| Compound | Space group | Case | Functional | Remark | Calculated band gap E_g [eV] |
|---|---|---|---|---|---|
| (001)-oriented VTiGe surface | I4/mmm | 20.8 Å thick film | HSE06 | - | 0.00 |
| (110)-oriented VTiO3 surface | P21/m | 9.8 Å thick film | r²SCAN | doubtful | 0.00 |
| LaRuGe | P4/nmm | (100) surface, 12.9 Å film | PBEsol | - | 0.00 |
| (110)-oriented Zn5NbZr4 surface | P4/mmm | 7.1 Å thick film | HSE06 | - | 0.00 |
| (10-10)-oriented TiMgN2 surface | R-3m | 3.5 Å thick film | N12-SX | - | 1.81 |
| (11-20)-oriented PbHf2C MAX phase surface | - | 6.7 Å thick film | r2SCAN+rVV10+SOC | - | 0.00 |
| ordered Ga0.6Al0.4P | Imm2 | - | HISS | - | 2.59 |
| ScOCl | Pmmn | 2D sheet, 3L | r2SCAN+D3(BJ) | - | 4.80 |
| Ti3W | Cmcm | (001) surface, 8.8 Å film | HSE06 | - | 0.00 |
| Zn4AgAu2 | R-3m | - | HSEsol | - | 0.00 |
| TcAg2Br6 | R-3 | - | HSE06 | - | 0.00 |
| Ba3CuIn | C2/m | (010) surface, 8.6 Å film | HSE06 | - | 0.00 |